Simulation summary

- FeIn$_5$Ti (P4/mmm): r2SCAN + spin-orbit coupling orbital magnetic moment of titanium with spins along c -0.015 μ_B, orbital moment of Ti for a-axis magnetisation -0.017 μ_B
- LiBaGe2 (Pnma), electrons: HSE06 + spin-orbit coupling thermoelectric power at 600 K and a carrier density of 1e+18 cm⁻³ 2 μV/K, thermoelectric power at 600 K and a carrier density of 1e+19 cm⁻³ 2 μV/K
- AlCdCuTe$_3$ (Cm), F substitutional on Te, Wyck. 2a, frac. coords. 0.83 0 0.61: HSE06 (-1/+1) transition level above the valence band 0.76 eV, (-1/+1) transition level below the conduction band 0.75 eV
- Ca$_2$MnRh$_2$ (C2/c): r2SCAN + spin-orbit coupling orbital magnetic moment of manganese with spins along [1 0 0.95] 0.024 μ_B, μ$_{orb}$ of Mn (spins ∥ b) 0.026 μ_B
- IrLi$_4$O$_6$Zr (C2): r2SCAN Ir-projected spin moment magnitude from a calculation with spin-orbit coupling 0.05 μ_B
- BaO$_5$Os (Imm2): r2SCAN size of the Os NMR quadrupolar coupling C$_Q$ 1161 MHz, highest zero-field quadrupole resonance frequency of the Os nuclei 581 MHz
- AsSi$_2$Sr$_5$ (I4/mcm): r2SCAN mean atomic volume 32 Å³/atom
- Ga$_2$Ti$_3$V (Cmmm): r2SCAN T$_{Curie}$ 269 K, mean-field critical temperature 309 K, θ$_{CW}$ 309 K, width of the magnon spectrum 144 meV